Simulation summary

## CdZnO2 (R3m), (11-20) surface, 6.9 Å film
DFT-PBEsol results
surface energy: 0.91 J/m²

## Ga$_5$NP$_4$ (R3m, No. 160)
PBE+D3(BJ) results
calculated widest gap near the Fermi level: 0.240 eV
calculated gap between filled and empty levels: 0.000 eV

## ordered Si$_2$Sn$_{0.5}$Ge$_{0.5}$C (Pm, No. 6)
MACE-MPA-0 (machine-learned potential) results
shear modulus (Hill average): 41.61 GPa
Young's modulus (Hill average): 109.3 GPa
highest zone-centre vibration of the computed cell: 604.0 cm⁻¹
energy of mixing from Si2CGe and Si2CSn in the Pmn21 structure: 5.864 meV/atom

## 2H-GaAs, (10-10) facet, slab thickness = 10.6 Å
PBE+D3 results
remark: doubtful: it includes the strain energy of another functional's geometry
surface energy: 0.66 J/m²
experimental value: GaAs (F-43m): surface energy 0.76 J/m² ((110) face, fracture surface energy)

## ordered Sn$_{0.5}$Ge$_{0.5}$ (F-43m, No. 216)
DFT-PBE results
volume: 30.5 Å³ per atom

## TaNbO$_5$ (P2$_1$/m, No. 11)
DFT-PBE results
shortest distance between two atoms: 1.793 Å

## CaHF (F-43m), (110) surface, 7.6 Å film
PBE+D3(BJ) results
ionization potential: 5.06 eV

## ScAlO3 (R-3c)
DFT-PBE results
hole mass (harmonic mean over directions): 0.922 m_e
highest zone-centre vibration of the computed cell: 729.1 cm⁻¹